PET-OMat-S (machine-learned potential) gives Cd5 P1 Ru6 (Immm) a lowest zone-center optical phonon frequency (negative if imaginary) of 17.07 cm⁻¹.
PBEsol+D3 gives Cl2 H5 P1 (Imm2) (remark: doubtful) a conduction-band effective mass of 0.97 m_e.
HSEsol gives O7 Sc2 V2 (C2/m) (spins ferromagnetic) a theoretical band gap E_g of 1.24 eV.
v2-sregTM predicts that Cd3 Hg1 S3 Se1 (Amm2) has a directional harmonic mean hole mass ⟨1/m_h*⟩⁻¹ of 0.256 m_e.
r²SCAN gives WRu2Zn (P4/mmm) a K_0 of 249 GPa.
r²SCAN predicts that Al3 C3 Sc1 (P6_3/mmc) has a formation energy of -0.55 eV atom⁻¹.
PBEsol predicts that Fe8Li3ZnGe4 (I4/mmm) has a magnetic moment per atom of 0.87 μ_B/atom.
r²SCAN gives O4 Sc1 Y1 (Cm) (-1% biaxial strain in the (001) plane) a cell volume per atom of 11.7 Å^3/atom.
PBEsol gives Na2 S1 Se1 (P6_3mc) (-0.8% biaxial strain in the (10-10) plane) (remark: doubtful) a directional harmonic mean hole mass ⟨1/m_h*⟩⁻¹ of 0.655 m_e.
r²SCAN predicts that Al3 Hf2 Ni1 (R-3m) has a stiffness matrix element C33 of 284.9 GPa, a stiffness matrix element C44 of 97.03 GPa, a ν_VRH of 0.214, an aggregate compressional wave velocity V_P of 5.667 km/s, a transverse elastic wave velocity in the polycrystal of 3.420 km/s and a Debye temperature (elastic) of 445.9 K.
LDA gives Cl1 H2 Li1 O1 (Pmma) a theoretical direct gap E_g,dir of 5.659 eV.
HSE06 predicts that KNaCdSnS4 (I-4) has a lattice parameter along the a axis of 6.961 angstrom, a c-axis lattice parameter of 9.032 angstrom, a ρ of 3.199 g/cc, an avg. NN distance r_NN of 2.563 angstrom, a shortest bond length from Na to its first coordination sphere of 2.801 angstrom and a largest Na–ligand distance in the first coordination shell of 2.801 angstrom.